First-principles data

## LiCuAgTeS3I in P1
r2SCAN results
remark: doubtful: it includes the strain energy of another functional's geometry
energy of mixing from Li2CuTeS3I and CuAg2TeS3I in the Cm structure: 2.238 meV/atom